DFT results

According to B3LYP, orthorhombic As2 Cs2 Pt1 (space group Cmcm) has a computed minimum vertical gap between the valence and conduction bands of 2.25 eV and a crystal density of 5.38 g/cc.

At the DFT-HSE06 level, tetragonal Br3 Hg1 Rb1 (space group P4/mmm) shows a computed minimum vertical gap between the valence and conduction bands of 2.77 eV.